## Mo3Si(110) surface reaction SiH4* → SiH3* + H* (Si-terminated slab, 8.9 at./nm² of preadsorbed Si), supercell area of 1.35 nm²
rev-vdW-DF2 results
remark: this method missed its lab check on clean surfaces' barriers
activation energy from the adsorbed reactant: 0.51 eV
Ea,rev (from separately adsorbed products): 1.37 eV
transition-state level on the energy profile, with the gas-phase reactant as zero: 0.23 eV

## As2Se3 (amorphous), reaction As-As + HF → As-F + H-As of one molecule with one As-As bond, single bond picked as typical, 2.51 Å, attacked As with Se/As neighbour counts 2/1, leaving As with Se/As counts 2/1, angles 94° and 101° to the bond
rev-vdW-DF2 on r2SCAN+rVV10 geometries results
remark: not checked against measurements; a learned potential made the glass
relative energy ΔE of the reactant complex (free gas + empty glass = 0): -0.22 eV

## amorphous indium zinc oxide (2:1 In:Zn) with one O replaced by Cl, averaged over sites
HSE results
remark: a learned potential made the glass; not checked against measurements; the sites that gave a value needn't be typical; some of the neutral vacancies are shallow in r2SCAN, and may ionise in a larger cell
Fermi level, counted upwards from the conduction band minimum, at which the ion takes two electrons and parts into a neutral O vacancy and a distant ion (charge +1): 0.85 eV

## an As vacancy near the interface of HfO2 on In-terminated InAs(001), 1.9 Å into the InAs from interface 1, the upper cation-terminated (001) face of InAs against HfO2, at a site bonded to 4 In, Fermi level at the VBM of InAs, against grey As
HSE results
remark: one site in one model; not checked against measurements
ΔHf (q = +3): 1.70 eV
ΔHf (q = +2): 2.02 eV
ΔHf (q = 0): 2.82 eV
ΔHf (q = -4): 7.41 eV